Computed values

compound; space group; functional; remark; maximum zone-center phonon frequency (no LO-TO splitting) [cm-1]
NbFe4B2; Cmmm, orthorhombic; MACE-MPA-0 (machine-learned potential); "doubtful: it relaxed to a cell whose proportions differ from the given one's by over 8%; without LO-TO splitting"; 666
Sc3Ir2Cu; Cmmm, orthorhombic; PBEsol; without LO-TO splitting; 277
Fe3AlGe; R-3m, rhombohedral; PBEsol; without LO-TO splitting; 389
VWSn; I4/mmm; PBEsol; without LO-TO splitting; 297
LiLuTe2; P-3m1; PET-MAD-S 1.6 (machine-learned potential); without LO-TO splitting; 267
Ti8Ir2Ga; C2/m, monoclinic; MACE-MPA-0 (machine-learned potential); without LO-TO splitting; 249
TiRuO3; P2_1/m, monoclinic; PBEsol; without LO-TO splitting; 617
Fe2Pt3Al; Cmmm; PET-OMat-S (machine-learned potential); without LO-TO splitting; 320
Mg3WN3; Cmcm, orthorhombic; PBEsol; without LO-TO splitting; 797
BaSr2Zn4; Immm, orthorhombic; PBEsol; without LO-TO splitting; 150
Fe6CoPt2Ni; P4mm, tetragonal; PBEsol; without LO-TO splitting; 306
Ta2Nb2CN; P3m1, trigonal; PET-MAD-S 1.6 (machine-learned potential); without LO-TO splitting; 596
MgHf4In5; P4/mmm; PBEsol; without LO-TO splitting; 204
SrPdNiGa5; Imm2, orthorhombic; PBEsol; without LO-TO splitting; 309
Au5Cu3; P4/mmm, tetragonal; MACE-MPA-0 (machine-learned potential); without LO-TO splitting; 183
Nb5In2; C2/m; MACE-MPA-0 (machine-learned potential); without LO-TO splitting; 184
Zr8C3N2; C2/m; PET-OMat-S (machine-learned potential); without LO-TO splitting; 607
MgSc3Ni2; P4/mmm, tetragonal; SevenNet-l3i5 (machine-learned potential); without LO-TO splitting; 254
Cd3SnSe4; I-42m, tetragonal; PBEsol; without LO-TO splitting; 176
BeSiSb2; I-42d, tetragonal; PBEsol; without LO-TO splitting; 509
Ta3W2Mo; P2/m, monoclinic; MACE-MPA-0 (machine-learned potential); without LO-TO splitting; 205
Sn6S2SeTe3; C2/m, monoclinic; PBEsol; without LO-TO splitting; 153
La3FeAl3Si2; P-62m; PBEsol; without LO-TO splitting; 305
TiSiNbGe3; C2, monoclinic; PET-OMat-S (machine-learned potential); without LO-TO splitting; 334